Calculations on Ti on Ga's site next to interstitial H in beta-Ga2O3 (C2/m) with HSE06 hybrid DFT (remark: at or just beyond a band edge in HSE06) yield a (-1/+1) charge transition level above the VBM of 4.38 eV and a (-1/+1) charge transition level below the CBM of -0.20 eV.

With r²SCAN+rVV10 with HSE06 band edges, we obtain for interstitial S in As2SeS2 (P21/c) an unpaired-spin count for q = +2 of 0.00, an unpaired-spin count for q = +1 of 1 and an unpaired-spin count for q = 0 of 0.00.

Calculations on a Zr_Tb center in Tb2SiCl2 (P-3m1) with HSE06 hybrid DFT (remark: 4f levels left out) yield a (0/+1) charge transition level above the VBM of 0.19 eV and a (0/+1) charge transition level below the CBM of 0.00 eV.

With r²SCAN with HSE06 band edges, we obtain for Ba vacancy in BaMg3(CO3)4 (R32) (remark: further charges may be stable) a (-2/-1) charge transition level above the VBM of 2.06 eV and a (-2/-1) charge transition level below the CBM of 4.75 eV.